Computed values

Ga5Al3N7P in P3m1, indium incorporated on the gallium sublattice (In_Ga) (site 3 of 5), on 1 of 15 sublattice sites | PET-OMAD-S (machine-learned potential) | substitution energy E_sub: 1.38 eV
Na2ScAgF6 in R3, hydrogen incorporated on the fluorine sublattice (H_F) (4-fold site), on 1 of 24 sublattice sites | HSE | substitution energy E_sub: 4.27 eV
Ta2W5MoN8 in P1, carbon incorporated on the nitrogen sublattice (C_N) (site 8 of 8), on 1 of 16 sublattice sites | GGA-PBEsol | substitution energy E_sub: 0.07 eV
In4HgTe3 in P2/c, As substituting for Te (site 2 of 3), 1 in 12 | vdW-DF2 (remark: doubtful: it includes the strain energy of another functional's geometry) | substitution energy E_sub: 0.77 eV
Sr4Zn2AlSi5 in P-6m2, mercury incorporated on the zinc sublattice (Hg_Zn), on 1 of 6 sublattice sites | GGA-PBEsol (remark: doubtful: the cells may differ in a second way, such as a distortion that only some of them made, so their differences needn't come from the stated change) | substitution energy E_sub: -0.01 eV
Sr3V2O8 in R-3m, Sc substituting for Sr (6-fold site), 1 in 12 | r²SCAN | substitution energy E_sub: 1.75 eV
Cs5CuO2Te in P4/mmm, cadmium incorporated on the copper sublattice (Cd_Cu), on 1 of 4 sublattice sites | r2SCAN+D3(BJ)-ATM (remark: doubtful: it includes the strain energy of another functional's geometry) | substitution energy E_sub: 1.24 eV
hcp Co in P63/mmc, Sc substituting for Co, 1 in 36 | r²SCAN | substitution energy E_sub: 0.47 eV
K3H2GeNO3 in P-1, silicon incorporated on the germanium sublattice (Si_Ge), on 1 of 4 sublattice sites | mBEEF (remark: doubtful: it includes the strain energy of another functional's geometry) | substitution energy E_sub: -3.28 eV
cubic perovskite BaMoO3 in Pm-3m, Cs substituting for Ba, 1 in 8 | GGA-PBEsol (remark: doubtful) | substitution energy E_sub: 2.68 eV
Ba3AlO5 in I4/mcm, rubidium incorporated on the barium sublattice (Rb_Ba) (10-fold site), on 1 of 24 sublattice sites | r2SCAN+SOC (remark: doubtful: it includes the strain energy of another functional's geometry) | substitution energy E_sub: 4.68 eV
Hf5Te4 in I4/m, rhenium incorporated on the hafnium sublattice (Re_Hf) (12-fold site), on 1 of 15 sublattice sites | HSE | substitution energy E_sub: 1.06 eV